Relaxed structures from a DFT study of Ge on Sb's site at the Ga core of the 30° Shockley partial in GaSb (F-43m)

They can include metastable forms and reference structures, such as a clean host or a free molecule. Learned potentials proposed many of the starting structures, and made any amorphous part.

The defect in the dipole's cell (Ga288GeSb287), relaxed in r2SCAN:
576
Lattice="23.1983 -21.2788 1.0439 21.9976 21.2788 -0.9209 0 0 17.3492" pbc="T T T"
Sb 13.514 10.182 -0.388
Ga 31.073 11.062 -0.312
Sb 18.606 6.636 -0.198
Sb 26.132 6.606 -0.161
Ga 21.118 7.507 -0.163
Ga 28.624 7.496 -0.22
Sb 21.086 10.164 -0.178
Sb 28.59 10.15 -0.228
Ga 23.593 11.042 -0.174
Ga 16.041 11.053 -0.249
Sb 16.067 13.718 -0.219
Ga 26.091 14.586 -0.167
Sb 23.716 3.078 -0.074
Ga 26.218 3.947 -0.083
Ga 18.676 3.981 -0.123
Sb 23.591 13.701 -0.136
Ga 18.59 14.594 -0.147
Sb 26.118 17.244 -0.087
Sb 18.655 17.254 -0.055
Ga 21.176 18.153 -0.03
Sb 21.354 -0.449 0.079
Ga 16.464 0.45 0.06
Ga 23.853 0.424 0.074
Sb 14.019 -0.481 0.151
Ga 14.036 -3.144 0.306
Ga 29.078 -3.083 0.275
Sb 31.686 -7.49 0.44
Sb 34.22 -3.874 0.438
Ga 11.608 -6.828 0.502
Ga 34.206 -6.558 0.536
Sb 11.626 -4.214 0.509
Sb 9.077 -7.584 0.64
Ga 6.606 -3.129 0.771
Ga 36.764 -3.037 0.931
Sb 6.648 -0.451 0.933
Ga 4.212 0.484 1.047
Sb 44.592 -0.458 1.183
Ga 42.114 0.445 1.251
Sb 4.564 3.125 1.305
Sb 36.917 -0.392 1.413
Ga 7.12 3.994 1.374
Sb 7.178 6.656 1.479
Ga 37.308 4.051 1.625
Sb 37.351 6.691 1.663
Ga 9.715 7.507 1.692
Sb 12.36 3.047 1.832
Sb 34.825 3.214 1.833
Ga 32.356 7.557 1.802
Sb 32.339 10.198 1.828
Ga 12.254 11.101 1.753
Ga 14.868 3.977 1.95
Sb 14.811 6.636 1.863
Sb 29.884 6.623 1.937
Sb 17.31 10.176 1.933
Ga 27.34 11.033 1.949
Sb 10.366 -0.673 2.005
Ga 29.939 3.964 2.021
Sb 22.376 6.62 2.015
Ga 17.33 7.516 1.956
Ga 24.879 7.497 2.005
Sb 24.841 10.153 1.991
Ga 19.826 11.051 1.988
Sb 19.838 13.711 2.026
Sb 27.33 13.687 1.982
Ga 22.348 14.594 2.043
Sb 27.471 3.031 2.079
Sb 19.947 3.09 2.069
Ga 22.453 3.963 2.084
Sb 22.4 17.253 2.133
Ga 24.906 18.152 2.11
Sb 25.176 -0.443 2.225
Sb 32.488 -0.426 2.161
Ga 20.103 0.44 2.245
Ga 22.761 -17.263 2.349
Sb 17.612 -0.449 2.29
Ga 12.735 0.439 2.264
Ga 27.721 0.362 2.341
Sb 20.259 -18.167 2.385
Sb 22.832 -14.607 2.433
Ga 25.342 -13.718 2.442
Ga 22.833 -6.634 2.443
Sb 22.776 -3.981 2.371
Ga 17.755 -3.103 2.397
Ga 25.278 -3.094 2.389
Ga 17.845 -13.709 2.498
Sb 17.853 -11.058 2.524
Sb 25.369 -11.06 2.475
Ga 20.351 -10.174 2.476
Ga 27.884 -10.175 2.521
Sb 20.331 -7.52 2.458
Sb 27.878 -7.516 2.496
Ga 15.313 -6.662 2.538
Sb 15.273 -4.007 2.483
Sb 30.332 -3.952 2.506
Ga 32.843 -3.043 2.524
Ga 30.388 -6.61 2.581
Ga 10.336 -3.262 2.615
Sb 32.939 -11.092 2.686
Ga 12.846 -10.224 2.663
Sb 12.833 -7.581 2.695
Sb 35.472 -7.498 2.741
Ga 34.785 0.703 2.676
Ga 7.824 -6.715 2.826
Sb 7.839 -4.071 2.885
Ga 38.005 -6.653 2.981
Ga 8.11 0.456 2.993
Sb 38.059 -3.991 3.073
Ga 40.606 -3.128 3.165
Sb 3.048 -0.457 3.219
Ga 0.574 0.457 3.287
Sb 40.878 -0.472 3.403
Ga 38.405 0.391 3.512
Sb 8.431 3.072 3.528
Sb 38.533 3.083 3.738
Ga 10.998 3.888 3.923
Sb 10.993 6.579 3.893
Ga 36.104 7.553 3.85
Ga 33.603 4.154 3.991
Sb 33.584 6.765 3.982
Ga 13.514 7.503 4.005
Sb 13.515 10.182 3.951
Ga 31.091 11.051 4.021
Sb 18.599 6.629 4.141
Ga 28.634 7.511 4.11
Sb 28.596 10.164 4.107
Ga 16.038 11.061 4.09
Sb 16.056 13.728 4.122
Sb 31.199 3.048 4.158
Sb 16.152 3.091 4.162
Ga 18.669 3.971 4.217
Ga 26.225 3.957 4.228
Sb 26.142 6.615 4.168
Ga 21.112 7.505 4.175
Sb 21.086 10.163 4.158
Ga 23.594 11.045 4.164
Sb 23.602 13.705 4.199
Ga 18.58 14.596 4.197
Ga 26.105 14.593 4.169
Sb 26.155 17.254 4.247
Ga 31.117 0.34 4.317
Sb 23.726 3.078 4.258
Sb 18.636 17.255 4.295
Ga 21.154 18.152 4.315
Sb 21.401 -0.448 4.398
Ge 28.822 -0.448 4.401
Ga 16.296 0.445 4.429
Ga 23.896 0.421 4.376
Sb 23.996 -18.158 4.512
Ga 26.517 -17.256 4.525
Ga 21.513 -3.101 4.53
Sb 13.793 -0.475 4.545
Ga 19.014 -17.272 4.571
Sb 19.082 -14.613 4.648
Sb 26.594 -14.599 4.615
Ga 21.581 -13.719 4.609
Sb 21.601 -11.061 4.641
Ga 24.108 -10.171 4.639
Sb 24.098 -7.513 4.62
Ga 19.076 -6.643 4.628
Ga 26.607 -6.618 4.646
Sb 19.02 -3.99 4.563
Sb 26.576 -3.964 4.565
Ga 14.01 -3.125 4.647
Ga 29.041 -2.899 4.592
Ga 29.118 -13.716 4.68
Sb 29.156 -11.053 4.703
Ga 16.602 -10.183 4.703
Sb 16.582 -7.533 4.692
Sb 14.116 -11.091 4.798
Ga 31.681 -10.167 4.826
Sb 31.693 -7.491 4.769
Ga 11.546 -6.652 4.848
Sb 34.235 -3.873 4.766
Ga 34.214 -6.556 4.869
Sb 11.522 -3.981 4.862
Sb 9.071 -7.577 4.977
Ga 6.667 -3.142 5.102
Ga 36.802 -3.083 5.246
Sb 6.915 -0.475 5.21
Ga 34.868 0.689 5.187
Ga 4.415 0.456 5.337
Sb 44.505 -0.458 5.554
Ga 42.025 0.448 5.636
Sb 4.593 3.114 5.631
Sb 37.164 -0.464 5.696
Ga 7.135 3.986 5.692
Sb 7.19 6.651 5.803
Ga 37.333 4.056 5.919
Sb 37.36 6.693 5.996
Ga 9.722 7.506 6.022
Sb 34.865 3.191 6.078
Ga 12.254 11.104 6.09
Sb 12.321 3.028 6.189
Sb 14.798 6.62 6.205
Ga 32.349 7.568 6.183
Sb 32.337 10.206 6.186
Ga 14.848 3.953 6.295
Ga 29.931 3.971 6.29
Sb 22.379 6.62 6.348
Sb 29.878 6.63 6.274
Ga 17.321 7.506 6.293
Ga 24.882 7.495 6.335
Sb 17.307 10.168 6.267
Sb 24.841 10.151 6.328
Ga 19.825 11.044 6.323
Ga 27.339 11.029 6.288
Sb 27.324 13.681 6.327
Sb 32.704 -0.385 6.383
Ga 27.665 0.368 6.394
Sb 27.462 3.045 6.396
Sb 19.952 3.091 6.403
Ga 22.457 3.964 6.41
Sb 19.842 13.704 6.358
Ga 22.353 14.593 6.375
Ga 24.915 18.157 6.433
Ga 20.13 0.44 6.539
Sb 22.409 17.252 6.459
Sb 17.647 -0.453 6.561
Sb 25.142 -0.444 6.57
Sb 20.243 -18.165 6.727
Ga 22.751 -17.261 6.691
Sb 22.773 -3.983 6.713
Ga 17.758 -3.107 6.72
Ga 25.275 -3.096 6.701
Sb 22.826 -14.605 6.772
Ga 17.851 -13.706 6.829
Ga 25.336 -13.71 6.782
Sb 25.37 -11.052 6.811
Ga 20.352 -10.172 6.815
Sb 20.329 -7.519 6.801
Sb 27.889 -7.505 6.826
Ga 22.831 -6.636 6.781
Sb 15.276 -4.011 6.803
Sb 30.355 -3.929 6.768
Ga 12.569 0.423 6.764
Sb 17.854 -11.056 6.864
Ga 27.887 -10.165 6.859
Ga 15.32 -6.665 6.863
Ga 30.403 -6.59 6.902
Ga 32.872 -3.01 6.851
Sb 32.941 -11.093 7.02
Ga 12.847 -10.226 6.964
Sb 12.837 -7.585 6.96
Sb 35.468 -7.497 7.08
Ga 10.305 -3.258 7.141
Ga 7.817 -6.726 7.17
Ga 37.997 -6.649 7.333
Sb 7.816 -4.085 7.259
Sb 38.04 -3.985 7.439
Ga 40.582 -3.116 7.516
Sb 3.104 -0.45 7.48
Ga 7.938 0.482 7.499
Ga 0.627 0.458 7.564
Sb 10.29 -0.665 7.753
Sb 40.761 -0.452 7.798
Ga 38.269 0.478 7.945
Sb 8.392 3.094 7.885
Sb 38.504 3.139 8.087
Sb 10.983 6.586 8.235
Ga 36.104 7.561 8.184
Ga 10.976 3.9 8.273
Ga 33.633 4 8.299
Sb 33.621 6.66 8.306
Ga 13.509 7.504 8.343
Sb 13.515 10.182 8.286
Ga 28.624 7.496 8.449
Sb 28.59 10.151 8.446
Ga 16.041 11.053 8.425
Ga 31.073 11.062 8.361
Ga 31.394 0.46 8.545
Sb 16.171 3.088 8.498
Sb 31.169 3.109 8.476
Ga 18.676 3.982 8.549
Sb 18.606 6.636 8.477
Sb 26.132 6.608 8.505
Ga 21.118 7.507 8.51
Sb 21.086 10.165 8.496
Ga 23.593 11.042 8.501
Sb 16.067 13.718 8.454
Sb 23.591 13.701 8.539
Ga 18.59 14.594 8.528
Ga 26.091 14.587 8.508
Sb 23.715 3.08 8.595
Ga 26.216 3.95 8.551
Sb 26.118 17.244 8.588
Sb 18.656 17.254 8.618
Ga 21.177 18.153 8.645
Sb 21.354 -0.448 8.745
Sb 28.896 -0.444 8.652
Ga 16.464 0.45 8.735
Ga 23.852 0.425 8.711
Sb 24.007 -18.158 8.839
Ga 26.528 -17.258 8.85
Sb 14.019 -0.48 8.826
Ga 19.01 -17.268 8.916
Sb 26.599 -14.601 8.942
Ga 21.578 -13.72 8.949
Sb 19.006 -3.985 8.902
Sb 26.562 -3.975 8.893
Ga 21.502 -3.101 8.866
Ga 29.08 -3.086 8.925
Sb 19.077 -14.61 8.988
Ga 29.126 -13.727 9.01
Sb 21.603 -11.062 8.979
Sb 29.157 -11.06 9.036
Ga 16.591 -10.186 9.041
Ga 24.109 -10.174 8.977
Sb 16.567 -7.532 9.033
Sb 24.099 -7.517 8.955
Ga 19.063 -6.641 8.967
Ga 26.61 -6.63 8.979
Ga 14.036 -3.144 8.981
Sb 14.094 -11.067 9.135
Sb 31.687 -7.49 9.101
Sb 34.221 -3.875 9.104
Ga 31.679 -10.168 9.159
Ga 11.608 -6.828 9.177
Ga 34.207 -6.559 9.21
Sb 11.626 -4.213 9.184
Sb 9.077 -7.583 9.315
Ga 6.606 -3.129 9.446
Ga 36.765 -3.04 9.604
Sb 6.648 -0.451 9.608
Ga 4.212 0.484 9.721
Sb 44.593 -0.458 9.857
Ga 42.116 0.446 9.923
Sb 4.564 3.125 9.979
Ga 7.12 3.995 10.048
Sb 36.93 -0.395 10.087
Sb 7.178 6.656 10.153
Ga 37.311 4.052 10.298
Sb 37.352 6.692 10.336
Ga 9.715 7.507 10.366
Ga 12.254 11.1 10.428
Sb 12.36 3.047 10.507
Sb 34.827 3.215 10.503
Sb 14.811 6.637 10.537
Ga 32.358 7.559 10.474
Sb 32.339 10.2 10.502
Ga 14.868 3.977 10.624
Sb 29.886 6.627 10.61
Ga 17.33 7.516 10.63
Sb 17.31 10.176 10.608
Ga 27.34 11.033 10.623
Sb 10.366 -0.673 10.68
Sb 19.946 3.09 10.742
Sb 27.465 3.079 10.737
Ga 29.95 3.968 10.675
Sb 22.376 6.621 10.688
Ga 24.88 7.493 10.675
Sb 24.842 10.151 10.665
Ga 19.827 11.051 10.662
Sb 19.838 13.711 10.701
Sb 27.33 13.686 10.657
Ga 22.349 14.594 10.719
Sb 32.515 -0.437 10.802
Ga 27.636 0.423 10.827
Ga 22.451 3.965 10.751
Sb 22.4 17.253 10.808
Ga 24.905 18.152 10.784
Sb 25.137 -0.453 10.885
Ga 12.735 0.439 10.939
Ga 20.107 0.44 10.914
Ga 22.761 -17.263 11.022
Sb 22.775 -3.983 11.044
Ga 25.282 -3.106 11.044
Sb 17.615 -0.448 10.963
Sb 20.259 -18.167 11.058
Sb 22.832 -14.608 11.107
Ga 25.342 -13.72 11.116
Sb 25.369 -11.062 11.148
Ga 20.351 -10.174 11.149
Sb 20.331 -7.52 11.132
Ga 22.833 -6.637 11.115
Sb 30.351 -3.975 11.147
Ga 17.756 -3.103 11.071
Ga 17.845 -13.708 11.172
Sb 17.853 -11.058 11.198
Ga 27.884 -10.179 11.194
Sb 27.877 -7.521 11.166
Ga 15.314 -6.662 11.212
Ga 30.394 -6.632 11.249
Sb 15.273 -4.006 11.158
Ga 32.86 -3.053 11.204
Ga 12.847 -10.223 11.337
Ga 10.335 -3.263 11.29
Ga 34.803 0.702 11.341
Sb 32.939 -11.091 11.358
Sb 12.834 -7.58 11.369
Sb 35.474 -7.5 11.413
Ga 7.824 -6.715 11.5
Sb 7.839 -4.071 11.56
Ga 38.006 -6.654 11.656
Sb 38.061 -3.992 11.746
Ga 8.109 0.456 11.668
Ga 40.608 -3.129 11.839
Sb 3.048 -0.457 11.894
Ga 0.574 0.457 11.962
Sb 40.885 -0.473 12.077
Ga 38.416 0.392 12.185
Sb 8.43 3.072 12.203
Sb 38.535 3.084 12.412
Ga 36.108 7.556 12.525
Ga 10.998 3.889 12.598
Sb 10.993 6.58 12.568
Sb 13.515 10.182 12.625
Ga 33.623 4.165 12.664
Sb 33.587 6.773 12.657
Ga 13.514 7.503 12.68
Ga 31.091 11.051 12.696
Sb 16.153 3.091 12.837
Sb 31.206 3.085 12.834
Sb 18.6 6.629 12.816
Sb 26.142 6.617 12.844
Ga 21.113 7.504 12.85
Ga 28.636 7.509 12.785
Sb 21.086 10.163 12.833
Sb 28.597 10.163 12.782
Ga 23.595 11.042 12.839
Ga 16.038 11.061 12.765
Sb 16.056 13.728 12.797
Ga 26.105 14.593 12.843
Sb 23.717 3.083 12.932
Ga 18.67 3.971 12.891
Ga 26.213 3.959 12.905
Sb 23.602 13.703 12.874
Ga 18.58 14.595 12.872
Sb 26.155 17.254 12.921
Ga 31.278 0.401 12.987
Sb 18.636 17.255 12.971
Ga 21.154 18.151 12.99
Sb 28.805 -0.455 13.07
Sb 21.399 -0.449 13.073
Ga 16.299 0.445 13.104
Ga 23.89 0.431 13.05
Sb 23.995 -18.158 13.186
Ga 19.016 -17.272 13.245
Ga 26.517 -17.257 13.199
Sb 19.021 -3.99 13.237
Sb 26.546 -3.99 13.242
Ga 21.515 -3.102 13.205
Sb 13.795 -0.475 13.22
Sb 19.082 -14.614 13.322
Sb 26.594 -14.6 13.29
Ga 21.581 -13.721 13.284
Sb 21.599 -11.064 13.316
Ga 24.106 -10.178 13.313
Sb 24.09 -7.522 13.294
Ga 19.077 -6.643 13.302
Ga 26.602 -6.644 13.321
Ga 14.009 -3.125 13.321
Ga 29.055 -3.098 13.283
Ga 29.118 -13.718 13.355
Sb 29.155 -11.054 13.378
Ga 16.603 -10.182 13.378
Sb 16.583 -7.532 13.366
Sb 31.696 -7.497 13.444
Sb 34.244 -3.88 13.442
Sb 14.118 -11.088 13.472
Ga 31.682 -10.172 13.501
Ga 11.546 -6.653 13.523
Ga 34.217 -6.564 13.544
Sb 11.522 -3.981 13.536
Sb 9.07 -7.577 13.652
Ga 6.666 -3.142 13.777
Ga 36.811 -3.083 13.921
Sb 6.914 -0.475 13.885
Ga 34.891 0.695 13.854
Ga 4.414 0.456 14.012
Sb 44.506 -0.458 14.229
Ga 42.026 0.448 14.313
Sb 4.592 3.114 14.306
Sb 37.179 -0.465 14.37
Ga 7.135 3.986 14.367
Sb 7.189 6.65 14.478
Ga 37.339 4.057 14.595
Sb 37.362 6.695 14.671
Ga 9.721 7.506 14.698
Sb 34.87 3.194 14.755
Ga 12.254 11.102 14.766
Sb 12.321 3.028 14.863
Sb 14.798 6.62 14.88
Ga 32.351 7.569 14.86
Sb 17.307 10.168 14.942
Sb 32.337 10.207 14.861
Ga 14.848 3.953 14.969
Ga 29.941 3.973 14.987
Sb 22.379 6.62 15.024
Sb 29.879 6.632 14.952
Ga 17.321 7.505 14.968
Ga 24.883 7.491 15.016
Sb 24.841 10.148 15.004
Ga 19.825 11.044 14.998
Ga 27.339 11.028 14.963
Sb 19.842 13.704 15.033
Sb 27.324 13.68 15.001
Ga 22.353 14.592 15.05
Sb 32.743 -0.379 15.093
Sb 19.952 3.09 15.079
Sb 27.458 3.079 15.087
Ga 22.456 3.965 15.094
Sb 22.409 17.252 15.134
Ga 24.915 18.157 15.107
Sb 17.65 -0.453 15.236
Ga 20.134 0.44 15.219
Ga 27.588 0.423 15.249
Sb 25.102 -0.456 15.259
Sb 20.243 -18.165 15.403
Ga 22.751 -17.262 15.366
Sb 22.826 -14.606 15.447
Sb 22.771 -3.985 15.39
Ga 17.758 -3.107 15.395
Ga 25.276 -3.108 15.397
Ga 12.569 0.423 15.439
Ga 17.852 -13.705 15.504
Ga 25.336 -13.711 15.457
Sb 17.854 -11.055 15.539
Sb 25.37 -11.054 15.487
Ga 20.352 -10.173 15.491
Ga 27.887 -10.17 15.535
Sb 20.328 -7.52 15.476
Sb 27.887 -7.51 15.506
Ga 15.32 -6.665 15.537
Ga 22.83 -6.639 15.459
Sb 15.276 -4.011 15.477
Sb 30.373 -3.952 15.486
Ga 32.889 -3.015 15.527
Ga 12.847 -10.226 15.639
Sb 12.837 -7.585 15.634
Ga 30.408 -6.615 15.585
Sb 32.94 -11.092 15.698
Sb 35.468 -7.498 15.757
Ga 7.817 -6.726 15.845
Ga 10.305 -3.258 15.815
Sb 7.815 -4.085 15.934
Ga 37.998 -6.65 16.008
Sb 38.04 -3.986 16.116
Ga 40.582 -3.116 16.192
Sb 3.104 -0.45 16.155
Ga 0.627 0.458 16.24
Ga 7.938 0.482 16.174
Sb 10.29 -0.665 16.427
Sb 40.761 -0.452 16.475
Ga 38.269 0.479 16.627
Sb 8.392 3.094 16.56
Sb 38.505 3.139 16.765
Ga 10.976 3.9 16.947
Sb 10.983 6.586 16.91
Ga 36.104 7.561 16.86
Ga 33.634 3.999 16.978
Sb 33.622 6.659 16.983
Ga 13.508 7.504 17.018
Ga 31.397 0.459 17.243
Sb 16.171 3.088 17.172
Sb 31.171 3.109 17.168
Sb 28.9 -0.435 17.41
Sb 24.007 -18.158 17.514
Ga 26.528 -17.259 17.525
Ga 21.501 -3.101 17.546
Ga 19.011 -17.268 17.592
Sb 26.599 -14.602 17.618
Ga 21.578 -13.72 17.625
Sb 24.099 -7.517 17.632
Ga 19.063 -6.641 17.643
Sb 19.005 -3.986 17.577
Sb 26.561 -3.975 17.586
Sb 19.077 -14.61 17.663
Ga 29.125 -13.727 17.685
Sb 21.603 -11.062 17.654
Sb 29.157 -11.06 17.714
Ga 16.592 -10.186 17.716
Ga 24.109 -10.174 17.653
Sb 16.567 -7.532 17.707
Ga 26.61 -6.63 17.66
Sb 14.094 -11.067 17.81
Ga 31.679 -10.168 17.838
